Calculated properties

We ran r2SCAN on a neutral lithium interstitial in Mg2RuFeO6 (magnesium ruthenium iron oxide) (R3, no. 146) (simulation box of 40 atoms) (remark: doubtful) and found that its largest shift of a host atom is 0.285 Å.
When the (110) face of Mg-Sc-Fe compound MgSc2Fe (P4/mmm, no. 123) (d_slab = 6.6 Å) is calculated with PBEsol, the surface energy is 1.51 J/m2.
When Sn substituting for Sb in CaZnSbH (R3m) (1 in 8) is calculated with r2SCAN, the lattice constant a is 4.307 Å, the lattice constant c is 15.90 Å, the mean distance from the doped site to its 3 nearest neighbours is 2.657 Å and the change in volume per atom is -0.206 %.
When tellurium disulfide (C2, no. 5) is calculated with r2SCAN+D3(BJ), the volume is 27.2 Å³/atom.
We ran optB88-vdW on a (100) film of Ta2NbAl2 (about 14 Å thick (on the ordered crystal's own axes), with Ga for the outermost Al) and found that its calculated band gap is 0.00 eV.
We ran r2SCAN on a substitutional platinum impurity at the rhodium site (4-fold site) in La-Rh-Cu-Al compound La2Rh3CuAl4 (P-4m2, no. 115) (1 out of 12) and found that its density of states within about 0.4 eV of the Fermi level is 0.691 states/eV per atom.
We ran PBEsol on the (110) surface of Heusler TiPd2Al (Fm-3m) (10.9 Å film) and found that its surface energy is 1.67 J/m2.
We ran r2SCAN on the (11-20) surface of HfTe (P-6m2) (11.1 Å film) and found that its work function is 3.57 eV.
When the (110) face of Y5InSe4 (yttrium indium selenide) (I4/m, no. 87) (d_slab = 12.9 Å) is calculated with PBEsol, the density of states within about 0.2 eV of the Fermi level is 0.369 states/eV per atom.
When a substitutional selenium impurity at the sulfur site (site 2 of 3) in HfSnS3Te (P3m1, no. 156) (1 out of 12) is calculated with r2SCAN+D3(BJ)+SOC (remark: doubtful), the density of states within about 0.4 eV of the Fermi level is 0.230 states/eV per atom.
When a sheet of VSnSSe3 (Pm) (2 layers) is calculated with rev-vdW-DF2 (remark: doubtful), the work function is 5.70 eV.
When a substitutional germanium impurity at the carbon site (site 3 of 8) in Ti3Si5C8 (Pm, no. 6) (1 out of 16) is calculated with vdW-DF (remark: doubtful: it includes the strain energy of another functional's geometry), the substitution energy is 3.70 eV.
We ran PET-OMat-S (machine-learned potential) on a neutral vanadium self-interstitial in VRuCoSi3 (vanadium ruthenium cobalt silicide) (R3m, no. 160) (relative to the pure elements, supercell of 24 atoms) and found that its formation energy is -1.41 eV.
When the (11-20) face of MgZn4S3Te2 (R3m, no. 160) (d_slab = 4.0 Å) is calculated with LDA, the ionization potential is 6.22 eV.
When the (010) face of Co-Pt-Ni compound CoPt3Ni2 (C2/m, no. 12) (d_slab = 8.0 Å) is calculated with PBEsol, the density of states within about 0.2 eV of the Fermi level is 1.462 states/eV per atom, the spin polarisation near the Fermi level is -60.52 % and the largest spin moment on one atom is 2.123 μB.
When the (110) face of Y-Ru-Cu compound Y4RuCu3 (P4/mmm, no. 123) (d_slab = 9.6 Å) is calculated with HSE06, the density of states within about 0.2 eV of the Fermi level is 0.663 states/eV per atom.
When ScIn2AlO6 (scandium indium aluminum oxide) (C2/m, no. 12) is calculated with HSE06, the lattice constant a is 9.264 Å, the lattice constant b is 5.454 Å and the lattice constant c is 5.163 Å.
We ran r2SCAN+SOC on Ta substituting for Zr in ZrI2Cl (Ama2) (1 in 8) (remark: doubtful) and found that its density of states within about 0.4 eV of the Fermi level is 0.442 states/eV per atom.
When a substitutional silver impurity at the ruthenium site (site 1 of 9) in Ru-Ir compound Ru9Ir7 (P3m1, no. 156) (dopant: Ag, 11.1%) is calculated with vdW-DF-cx, the density of states within about 0.4 eV of the Fermi level is 0.948 states/eV per atom.
We ran r2SCAN on the (10-10) face of MnHfSb2 (manganese hafnium antimonide) (P-3m1, no. 164) (d_slab = 3.4 Å) (remark: doubtful) and found that its work function is 4.67 eV.
When a neutral oxygen self-interstitial in Cu2AsO4 (I4_1/amd, no. 141) (relative to the pure elements, supercell of 28 atoms) is calculated with HSE06 (remark: doubtful: it includes the strain energy of another functional's geometry), the formation energy is 0.46 eV.
When a (001) thin film of lithium ytterbium oxide (t ≈ 7 Å, outermost Yb atoms replaced with Fe) is calculated with HSE06, the largest spin moment on one atom is 3.864 μB.
When the Ta-Cr compound Ta4Cr3 (P6/mmm, no. 191) is calculated with PET-OMat-S (machine-learned potential), the shear modulus (Hill average) is 93.71 GPa, the Young's modulus (Hill average) is 246.6 GPa, the elastic constant C11 is 352.7 GPa, the elastic constant C12 is 160.7 GPa, the elastic constant C13 is 153.1 GPa and the elastic constant C33 is 366.4 GPa.
When ZrTi3B2 (zirconium titanium boride) (Cm, no. 8) is calculated with PBEsol, the density of states within about 0.4 eV of the Fermi level is 0.847 states/eV per atom, the shear modulus (Hill average) is 89.14 GPa, the Young's modulus (Hill average) is 223.0 GPa, the highest zone-centre vibration of the computed cell is 738.5 cm⁻¹, the energy of mixing from Zr2B and Ti2B in the C2/m structure is 42.88 meV/atom and the Poisson's ratio (Hill average) is 0.251.